First-principles data

formula, symmetry, method, result
Li2La2Ge3, Cmcm, r²SCAN, mean Bader charge (Li) 0.84 e; mean Bader charge (La) 1.41 e; mean Bader charge (Ge) -1.50 e
Br₆K₂TlU, "C2/m, monoclinic", r2SCAN+U, mean Bader charge (K) 0.88 e; mean Bader charge (Tl) 0.71 e; mean Bader charge (U) 2.02 e; mean Bader charge (Br) -0.75 e
B₂Nb₂Ru₅Ta, "P4/mbm, tetragonal", r²SCAN, mean Bader charge (Ta) 1.30 e; mean Bader charge (Nb) 1.36 e; mean Bader charge (Ru) -0.69 e; mean Bader charge (B) -0.27 e
Br₆Hg₂Rb₂U, "C2/m, monoclinic", r2SCAN+rVV10, mean Bader charge (Rb) 0.86 e; mean Bader charge (Hg) -0.01 e; mean Bader charge (U) 2.21 e; mean Bader charge (Br) -0.65 e
Co2V2O7, P21/c, r2SCAN+U, mean Bader charge (Co) 1.50 e; mean Bader charge (V) 2.28 e; mean Bader charge (O) -1.08 e
Ag₂Mg₄Y, "Cmmm, orthorhombic", r²SCAN, mean Bader charge (Y) 1.71 e; mean Bader charge (Mg) 0.85 e; mean Bader charge (Ag) -2.55 e
AlNa₃O₃, "P2₁/c, monoclinic", r²SCAN, mean Bader charge (Na) 0.86 e; mean Bader charge (Al) 2.52 e; mean Bader charge (O) -1.70 e
As₂BaRb₂Tl, "Pmc2₁, orthorhombic", r2SCAN+rVV10, mean Bader charge (Rb) 0.70 e; mean Bader charge (Ba) 1.30 e; mean Bader charge (Tl) 0.00 e; mean Bader charge (As) -1.36 e
AuCr₄Se₈, "F-43m, cubic", r²SCAN, mean Bader charge (Au) 0.12 e; mean Bader charge (Cr) 1.22 e; mean Bader charge (Se) -0.63 e
Fe₈Nb₃W, "P3m1, trigonal", r²SCAN, mean Bader charge (Nb) 0.91 e; mean Bader charge (W) -0.09 e; mean Bader charge (Fe) -0.33 e
Al₅Ca₂Cu₄, "Fmmm, orthorhombic", r²SCAN, mean Bader charge (Ca) 1.37 e; mean Bader charge (Cu) -1.66 e; mean Bader charge (Al) 0.77 e
Cr₂F₈W, "P-1, triclinic", r2SCAN+U, mean Bader charge (Cr) 1.64 e; mean Bader charge (W) 2.75 e; mean Bader charge (F) -0.75 e